Computed values

ZnGa2Se2Te2 in P1, #1
functional: PBEsol
formation energy: -0.46 eV/atom

MgScZnNi in F-43m, #216
functional: r²SCAN
formation energy: -0.29 eV/atom

Cu3Sn2Pb in R32, #155
functional: N12
formation energy: 0.03 eV/atom

Fr2Rb2CuAg3Te4 in Cm
functional: HSE06
formation energy: -0.74 eV/atom

PbSi2Ge2 in Cm, #8
functional: HSE06
formation energy: 0.20 eV/atom

Ga4NAs2Sb in I-4, #82
functional: BEEF-vdW
formation energy: -0.15 eV/atom

Li2Cu2SeTe in P-6m2, #187
functional: HSE06
formation energy: -0.68 eV/atom

Ga7As4Sb3 in R3m, #160
functional: LDA
remark: doubtful: it includes the strain energy of another functional's geometry
formation energy: -0.22 eV/atom

AgGa2SbTe2 in I-4m2
functional: SevenNet-0 (machine-learned potential)
formation energy: -0.25 eV/atom

GdLuCo2Si2 in Imma, #74
functional: MACE-MPA-0 (machine-learned potential)
formation energy: -0.74 eV/atom

SrFeOsO6 in P312, #149
functional: PBEsol
remark: doubtful
formation energy: -1.67 eV/atom

Fr2Cu2TiTe4 in C222, #21
functional: PBEsol
formation energy: -0.67 eV/atom

ScNb2Zn in P4/mmm, #123
functional: BEEF-vdW
formation energy: 0.02 eV/atom

Ag2ZnSiS2Te2 in Fmm2
functional: rev-vdW-DF2
formation energy: -0.28 eV/atom

Cs2CdZnP2 in P-6m2, #187
functional: r²SCAN
formation energy: -0.45 eV/atom

pyrite-type zinc peroxide
functional: LDA
remark: doubtful: it includes the strain energy of another functional's geometry
formation energy: -1.05 eV/atom
experiment: formation enthalpy = -300 kJ/mol

MgNiP in P-6m2, #187
functional: SevenNet-l3i5 (machine-learned potential)
formation energy: -0.56 eV/atom

SnGe7 in I-42m, #121
functional: PET-OMAD-S (machine-learned potential)
formation energy: 0.02 eV/atom

NaLaHfO4 in P4/nmm, #129
functional: r²SCAN
formation energy: -3.30 eV/atom

Zr2N2Se in P-3m1, #164
functional: RPA@r²SCAN
formation energy: -1.75 eV/atom

Cs2PbZn2S4 in C2/m, #12
functional: PBEsol
formation energy: -0.92 eV/atom

Sc2TiN3 in I4/mmm, #139
functional: vdW-DF-C09
remark: doubtful: it includes the strain energy of another functional's geometry
formation energy: -2.39 eV/atom

Rb3TaSeTe3 in R3m, #160
functional: r²SCAN
formation energy: -1.07 eV/atom

TlInCl2F4 in C2/m, #12
functional: r²SCAN
formation energy: -1.93 eV/atom

TaV2C2 in R-3m, #166
functional: PBEsol
formation energy: -0.58 eV/atom

Al2InSe2S2 in Cm
functional: LDA
remark: doubtful: it includes the strain energy of another functional's geometry
formation energy: -0.76 eV/atom

SrSn5 in P6/mmm, #191
functional: AM05
remark: doubtful: it includes the strain energy of another functional's geometry
formation energy: -0.30 eV/atom

CsBe4P2As in P4/mmm, #123
functional: PET-MAD-S 1.6 (machine-learned potential)
formation energy: -0.42 eV/atom

Cd3Mg3S4Se2 in P3m1
functional: HSE06
formation energy: -1.11 eV/atom

Ti3Pt2PdIn2Al in Amm2, #38
functional: AM05
remark: doubtful: it includes the strain energy of another functional's geometry
formation energy: -0.66 eV/atom

Zn6S5Te in Cm, #8
functional: r²SCAN+D4
formation energy: -0.92 eV/atom

AlIn3SbAs3 in Pm, #6
functional: HSE06
formation energy: -0.34 eV/atom